Simulation summary

otherwise H-terminated Si(001)-(2×1), reaction SbCl3(g) → SbCl2* + Cl* (dissociative adsorption) at the two atoms of one dimer (bare Si and bare Si), 2.36 nm² cell by r2SCAN+rVV10 → ZPE shift of the initial-state adsorption energy (before reaction) 0.01 eV, zero-point vibrational contribution to the energy of reaction, with the separated reactants as the zero of energy and the product as the final state 0.04 eV